- Ba₄Ge₃O₁₀ [#139], +0.75% axial strain in the [110] direction: r²SCAN strain-induced change in total energy 0.586 meV atom⁻¹, uniaxial normal stress (compression negative) 1.887 GPa
- In₂O₃ [#148], +0.75% [112̄0]/[11̄00] shear strain: LDA strain-induced change in total energy 0.177 meV atom⁻¹, shear stress component 0.570 GPa